Calculated properties

## TiN(100) (bare) vs. a-Si3N4 (NH2: 4.3 nm⁻², NH: 4.3 nm⁻²), initial uptake of TiCl4 after the inhibitor acetic acid (100 Pa; a layer with a one-molecule gap in each cell wherever it stays), precursor at 10 Pa
transition-state theory on r²SCAN+rVV10 (no better than guessing on published processes) results
remark: this method missed its lab check on sticking probabilities; first steps on ideal surfaces, not a film's selectivity; one patch of a glass that a learned potential made; the slab has a lower form; this approach missed its lab check on selectivity; uptake on TiN(100) is rough
log10 of the uptake rate on TiN(100) over that on Si3N4 (150 °C): 0.0